Relaxed structures from a DFT study of F on C's site next to Sc on Si's site in SiC (P63mc); 4H polytype

They can include metastable forms, forms that only their symmetry keeps from distorting, and reference structures, such as a clean host or a free molecule. Many lattices were held, and may come from another functional. Learned potentials proposed many of the starting structures, and made any amorphous part.

A supercell with the defect (47 C, 1 F, 1 Sc and 47 Si atoms, charge +2), relaxed in r2SCAN:
96
Lattice="9.2337 5.3311 0 -9.2337 5.3311 0 0 5.3311 10.0772" pbc="T T T"
Si 1.557 2.681 0.013
Si -6.123 5.321 0.013
Si -3.087 5.349 0.002
Si 0.008 5.355 0.007
Si -1.564 7.952 0.006
Si 1.563 7.973 0.007
Si 4.582 7.997 0.006
Si -1.511 2.929 0.078
Si 0.32 10.498 0.129
C -1.536 2.662 1.889
C 1.545 2.666 1.89
C -6.154 5.33 1.899
C -3.079 5.33 1.891
C 0.003 5.328 1.896
C 3.078 5.33 1.887
C -4.618 7.995 1.89
C -1.538 7.991 1.892
C 1.54 7.995 1.89
C 4.615 7.999 1.894
C -0.001 10.664 1.901
C 6.162 5.334 1.998
Si 0.02 1.791 2.526
Si -4.614 4.439 2.526
Si 1.551 4.445 2.518
Si 4.624 4.447 2.524
Si -1.54 4.463 2.534
Si -6.147 7.111 2.528
Si -3.085 7.11 2.518
Si 0.002 7.107 2.516
Si 3.083 7.098 2.523
Si 6.141 7.096 2.538
Si -1.56 9.764 2.532
Si 1.571 9.753 2.552
C -1.539 4.442 4.422
C 1.549 4.434 4.411
C -6.156 7.107 4.417
C -3.078 7.109 4.419
C 0.006 7.108 4.409
C 3.078 7.105 4.412
C 6.158 7.123 4.427
C -4.625 9.772 4.42
C -1.526 9.78 4.422
C 1.54 9.77 4.423
C 4.613 9.773 4.425
C 0.003 12.437 4.406
Si -3.091 5.328 5.011
Si 0.021 5.324 4.986
Si 3.083 5.331 5.036
Si -7.691 7.993 5.037
Si -4.625 8.008 5.034
Si -1.534 8.016 4.989
Si 1.547 7.993 5.038
Si 4.613 7.992 5.039
Si 7.698 7.988 5.036
Si -3.083 10.668 5.028
Si 0.004 10.665 5.04
Si 3.074 10.667 5.039
C 0.014 5.327 6.919
C -4.621 8.008 6.917
C -1.536 8.017 6.917
C 1.539 7.996 6.931
C 4.604 7.99 6.914
C -6.163 10.663 6.924
C -3.079 10.662 6.925
C 0 10.661 6.924
C 3.066 10.658 6.916
C -1.527 13.317 6.916
C 1.536 13.33 6.928
C 6.147 10.656 6.993
Si -1.529 6.233 7.153
Si 1.556 6.23 7.545
Si -3.097 8.895 7.541
Si 0.019 8.9 7.545
Si -0.005 14.203 7.537
Si 6.153 8.812 7.557
Si -6.162 8.893 7.555
Si 3.082 8.889 7.557
Si -4.624 11.548 7.552
Si -1.538 11.541 7.557
Si 1.533 11.552 7.555
Si 4.556 11.585 7.562
C 1.553 6.234 9.447
C 6.147 8.696 9.39
C -3.079 8.87 9.445
C 0.026 8.907 9.446
C 3.075 8.886 9.45
C -4.634 11.529 9.449
C 1.512 11.556 9.45
C 4.465 11.632 9.398
C -0.032 14.23 9.442
F -1.33 6.539 9.477
C -6.173 8.905 9.454
C -1.529 11.521 9.454
Sc 6.25 10.7 9.948
Si 3.061 10.668 10.076
Si -4.625 13.307 10.075

A supercell with the defect (47 C, 1 F, 1 Sc and 47 Si atoms, charge +2), relaxed in HSE06:
96
Lattice="9.2337 5.3311 0 -9.2337 5.3311 0 0 5.3311 10.0772" pbc="T T T"
Si 1.558 2.681 0.013
Si -6.124 5.322 0.012
Si -3.087 5.349 0.001
Si 0.008 5.354 0.008
Si -1.564 7.95 0.006
Si 1.562 7.973 0.006
Si 4.578 7.999 0.005
Si -1.512 2.93 0.079
Si 0.323 10.497 0.131
C -1.537 2.662 1.89
C 1.545 2.666 1.89
C -6.155 5.33 1.899
C -3.079 5.329 1.892
C 0.003 5.328 1.896
C 3.078 5.33 1.887
C -4.618 7.995 1.89
C -1.538 7.99 1.893
C 1.54 7.995 1.89
C 4.615 7.999 1.894
C 0 10.663 1.902
C 6.163 5.335 1.999
Si 0.02 1.791 2.527
Si -4.614 4.439 2.526
Si 1.551 4.444 2.518
Si 4.624 4.446 2.525
Si -1.54 4.463 2.535
Si -6.147 7.111 2.528
Si -3.085 7.11 2.518
Si 0.002 7.107 2.517
Si 3.082 7.098 2.522
Si 6.141 7.097 2.54
Si -1.56 9.764 2.535
Si 1.571 9.753 2.552
C -1.538 4.442 4.423
C 1.55 4.434 4.411
C -6.155 7.106 4.417
C -3.078 7.109 4.419
C 0.006 7.107 4.411
C 3.078 7.105 4.412
C 6.158 7.124 4.428
C -4.624 9.771 4.42
C -1.525 9.78 4.423
C 1.54 9.77 4.423
C 4.613 9.773 4.425
C 0.003 12.437 4.407
Si -3.091 5.328 5.011
Si 0.022 5.323 4.985
Si 3.084 5.331 5.036
Si -7.691 7.992 5.037
Si -4.625 8.008 5.033
Si -1.534 8.016 4.988
Si 1.547 7.993 5.038
Si 4.612 7.993 5.038
Si 7.698 7.988 5.037
Si -3.083 10.668 5.026
Si 0.005 10.665 5.041
Si 3.074 10.667 5.038
C 0.015 5.327 6.918
C -4.621 8.009 6.916
C -1.536 8.018 6.916
C 1.54 7.996 6.931
C 4.604 7.99 6.914
C -6.162 10.663 6.924
C -3.079 10.663 6.924
C 0.001 10.662 6.924
C 3.066 10.659 6.915
C -1.526 13.317 6.917
C 1.537 13.33 6.928
C 6.148 10.657 6.992
Si -1.528 6.234 7.147
Si 1.557 6.23 7.544
Si -3.097 8.896 7.54
Si 0.02 8.901 7.545
Si -0.004 14.203 7.538
Si 6.153 8.812 7.555
Si -6.162 8.893 7.555
Si 3.082 8.89 7.557
Si -4.623 11.549 7.552
Si -1.538 11.541 7.557
Si 1.534 11.552 7.555
Si 4.555 11.587 7.56
C 1.554 6.235 9.447
C 6.149 8.695 9.389
C -3.08 8.87 9.445
C 0.026 8.906 9.446
C -4.634 11.528 9.449
C 1.511 11.556 9.45
C 4.462 11.635 9.396
C -0.032 14.23 9.443
F -1.337 6.532 9.479
C -6.176 8.907 9.453
C 3.076 8.886 9.45
C -1.528 11.52 9.455
Sc 6.241 10.697 9.949
Si 3.059 10.67 10.074
Si -4.624 13.305 10.074

A supercell with the defect (47 C, 1 F, 1 Sc and 47 Si atoms, charge +2), relaxed in PBEsol:
96
Lattice="9.2337 5.3311 0 -9.2337 5.3311 0 0 5.3311 10.0772" pbc="T T T"
Si 1.56 2.679 0.013
Si -6.128 5.322 0.013
Si 3.061 5.336 0
Si -3.087 5.35 0.003
Si 0.008 5.356 0.009
Si -4.626 7.978 0
Si -1.562 7.955 0.008
Si 1.558 7.977 0.006
Si 4.578 7.997 0.008
Si -1.511 2.949 0.087
Si 0.298 10.514 0.118
C -1.538 2.658 1.893
C 1.544 2.665 1.891
C -6.156 5.331 1.899
C -3.081 5.329 1.892
C 0.001 5.327 1.898
C 3.076 5.33 1.888
C -4.62 7.994 1.891
C -1.539 7.99 1.894
C 1.537 7.996 1.89
C 4.613 8.001 1.894
C -0.004 10.665 1.903
C 6.16 5.334 1.989
Si 0.02 1.789 2.529
Si -4.616 4.441 2.527
Si 1.549 4.444 2.519
Si 4.621 4.446 2.522
Si -1.542 4.465 2.538
Si -6.149 7.11 2.528
Si -3.086 7.11 2.52
Si 0.002 7.107 2.519
Si 3.08 7.099 2.522
Si 6.137 7.096 2.537
Si -1.56 9.764 2.531
Si 1.566 9.755 2.548
C -1.539 4.441 4.425
C 1.549 4.433 4.411
C -6.156 7.107 4.417
C -3.079 7.108 4.42
C 0.006 7.107 4.412
C 3.077 7.106 4.412
C 6.157 7.124 4.425
C -4.625 9.772 4.418
C -1.527 9.781 4.422
C 1.538 9.77 4.422
C 4.612 9.773 4.426
C 0.003 12.438 4.409
Si -3.09 5.329 5.018
Si 0.021 5.324 4.99
Si 3.083 5.331 5.036
Si -7.691 7.992 5.038
Si -4.625 8.008 5.033
Si -1.534 8.014 4.991
Si 1.546 7.994 5.038
Si 4.611 7.993 5.038
Si 7.697 7.988 5.037
Si -3.084 10.668 5.026
Si 0.004 10.665 5.041
Si 3.073 10.667 5.038
C 0.02 5.324 6.918
C -4.621 8.008 6.917
C -1.536 8.021 6.919
C 1.54 7.997 6.93
C 4.604 7.99 6.915
C -6.16 10.662 6.923
C -3.079 10.664 6.923
C 0.001 10.664 6.924
C 3.066 10.657 6.916
C -1.528 13.318 6.918
C 1.538 13.329 6.928
C 6.145 10.655 6.991
Si -1.525 6.233 7.166
Si 1.559 6.23 7.544
Si -3.097 8.896 7.539
Si 0.02 8.902 7.544
Si -0.003 14.201 7.539
Si 6.152 8.816 7.556
Si -6.161 8.892 7.555
Si 3.082 8.89 7.558
Si -4.623 11.549 7.552
Si -1.539 11.543 7.557
Si 1.535 11.552 7.556
Si 4.558 11.584 7.56
C 1.559 6.237 9.445
C 6.147 8.707 9.394
C -3.083 8.866 9.442
C 0.03 8.906 9.444
C -4.634 11.53 9.449
C 4.469 11.628 9.4
C -0.031 14.227 9.442
F -1.283 6.476 9.452
C -6.175 8.905 9.453
C 3.076 8.886 9.45
C -1.53 11.522 9.454
C 1.513 11.556 9.45
Sc 6.255 10.709 9.945

A supercell with the defect (47 C, 1 F, 1 Sc and 47 Si atoms, charge +2), relaxed in RPBE:
96
Lattice="9.2337 5.3311 0 -9.2337 5.3311 0 0 5.3311 10.0772" pbc="T T T"
Si 1.561 2.679 0.014
Si -6.128 5.323 0.013
Si 3.059 5.337 -0.001
Si -3.087 5.351 0.003
Si 0.009 5.357 0.009
Si -4.625 7.976 -0.001
Si -1.562 7.955 0.007
Si 1.557 7.978 0.005
Si 4.576 7.998 0.007
Si -1.512 2.963 0.093
Si 0.299 10.515 0.115
C -1.539 2.656 1.894
C 1.544 2.666 1.891
C -6.156 5.331 1.899
C -3.081 5.329 1.892
C 0.001 5.327 1.898
C 3.077 5.33 1.888
C -4.619 7.995 1.891
C -1.539 7.99 1.894
C 1.537 7.995 1.889
C 4.613 8 1.894
C -0.005 10.665 1.901
C 6.16 5.334 1.999
Si 0.021 1.789 2.529
Si -4.617 4.44 2.528
Si 1.55 4.444 2.52
Si 4.621 4.445 2.525
Si -1.542 4.466 2.538
Si -6.148 7.11 2.528
Si -3.085 7.11 2.52
Si 0.002 7.107 2.519
Si 3.079 7.1 2.522
Si 6.136 7.096 2.541
Si -1.56 9.764 2.534
Si 1.565 9.756 2.547
C -1.539 4.441 4.425
C 1.55 4.433 4.41
C -6.156 7.107 4.417
C -3.079 7.108 4.42
C 0.006 7.107 4.412
C 3.077 7.106 4.411
C 6.157 7.124 4.428
C -4.625 9.772 4.419
C -1.526 9.78 4.423
C 1.538 9.771 4.42
C 4.612 9.774 4.425
C 0.003 12.437 4.408
Si -3.091 5.329 5.019
Si 0.022 5.324 4.99
Si 3.083 5.331 5.036
Si -7.691 7.993 5.038
Si -4.625 8.007 5.033
Si -1.534 8.013 4.992
Si 1.546 7.994 5.037
Si 4.611 7.993 5.039
Si 7.698 7.988 5.038
Si -3.084 10.668 5.025
Si 0.005 10.665 5.041
Si 3.072 10.667 5.037
C 0.021 5.323 6.918
C -4.621 8.008 6.916
C -1.536 8.02 6.92
C 1.54 7.997 6.93
C 4.603 7.99 6.915
C -6.16 10.663 6.923
C -3.079 10.663 6.924
C 0.001 10.664 6.924
C 3.066 10.657 6.915
C -1.527 13.318 6.917
C 1.538 13.329 6.928
C 6.145 10.655 6.992
Si -1.525 6.232 7.164
Si 1.559 6.23 7.544
Si -3.097 8.895 7.538
Si 0.019 8.902 7.543
Si -0.003 14.201 7.539
Si 6.152 8.815 7.556
Si -6.161 8.893 7.555
Si 3.082 8.89 7.558
Si -4.622 11.549 7.552
Si -1.539 11.542 7.557
Si 1.535 11.552 7.555
Si 4.557 11.585 7.559
C 1.561 6.237 9.444
F -1.269 6.454 9.436
C 6.148 8.704 9.393
C -3.084 8.864 9.442
C 0.03 8.906 9.444
C -4.633 11.529 9.449
C 1.513 11.556 9.45
C 4.463 11.633 9.397
C -0.031 14.227 9.442
C -6.176 8.907 9.452
C 3.077 8.887 9.45
C -1.529 11.521 9.454
Sc 6.247 10.708 9.953
